orthorhombic Mn3Ni2Be20Al5 [Imm2, #44] by DFT-r2SCAN => density ρ 3.59 g/cc, ΔE vs. competing phases -18 meV atom⁻¹, cohesive energy 4.02 eV per atom, density of states at the Fermi energy 0.27 per eV per atom
trigonal HfCo6Pd8 [P-3, #147] by DFT-r2SCAN => density ρ 11.20 g/cc, ΔE vs. competing phases 75 meV atom⁻¹, cohesive energy 4.70 eV per atom, density of states at the Fermi energy 0.62 per eV per atom
tetragonal Tm2Cr2O7 [I4_1/a, #88] by r2SCAN+U => density ρ 7.71 g/cc, ΔE vs. competing phases 30 meV atom⁻¹
tetragonal Cd4P2IBr [I-42m, #121] by r2SCAN+rVV10 => density ρ 4.96 g/cc, ΔE vs. competing phases 45 meV atom⁻¹, cohesive energy 2.30 eV per atom
NiInC [P42/mmc] by DFT-r2SCAN => density ρ 7.18 g/cc, ΔE vs. competing phases 872 meV atom⁻¹, cohesive energy 4.16 eV per atom, density of states at the Fermi energy 0.64 per eV per atom
rhombohedral CuMoO3 [R-3m, #166] by r2SCAN+U+rVV10 => density ρ 4.44 g/cc, ΔE vs. competing phases 187 meV atom⁻¹
cubic Ca2SiO4 [Fd-3m, #227] by DFT-r2SCAN => density ρ 3.38 g/cc, ΔE vs. competing phases 231 meV atom⁻¹, cohesive energy 5.98 eV per atom [experiment: Ca2SiO4 (β (larnite), P21/c): density = 3.31 g/cm³ (X-ray density)]
triclinic AgSiTe2 [P-1, #2] by r2SCAN+rVV10 => density ρ 5.67 g/cc, ΔE vs. competing phases 30 meV atom⁻¹, cohesive energy 3.31 eV per atom
rhombohedral Ra3SrV2W2O12 [R-3, #148] by DFT-HSE06 => density ρ 8.45 g/cc, ΔE vs. competing phases 56 meV atom⁻¹
orthorhombic Fe4N [Cmce, #64] by DFT-r2SCAN => density ρ 7.23 g/cc, ΔE vs. competing phases 35 meV atom⁻¹, cohesive energy 4.74 eV per atom, density of states at the Fermi energy 0.46 per eV per atom [experiment: Fe4N (roaldite, γ', Pm-3m): density = 7.21 g/cm³]
orthorhombic AgMnVO4 [Pnma, #62] by r2SCAN+U => density ρ 5.26 g/cc, ΔE vs. competing phases 11 meV atom⁻¹
Li3Pm2TlSn [R3m] by DFT-r2SCAN => density ρ 6.64 g/cc, ΔE vs. competing phases 72 meV atom⁻¹, density of states at the Fermi energy 0.21 per eV per atom
tetragonal RbInO2 [I-42d, #122] by r2SCAN+rVV10 => density ρ 5.14 g/cc, ΔE vs. competing phases 84 meV atom⁻¹, cohesive energy 4.02 eV per atom
triclinic GeSbSe4 [P-1, #2] by r2SCAN+rVV10 => density ρ 4.85 g/cc, ΔE vs. competing phases 56 meV atom⁻¹, cohesive energy 3.16 eV per atom
orthorhombic LiNiSiO4 [Pnma, #62] by r2SCAN+U => density ρ 4.00 g/cc, ΔE vs. competing phases 92 meV atom⁻¹, density of states at the Fermi energy 0.08 per eV per atom
monoclinic SrPtAs2O5 [C2/c, #15] by DFT-r2SCAN => density ρ 6.02 g/cc, ΔE vs. competing phases 3 meV atom⁻¹, cohesive energy 4.80 eV per atom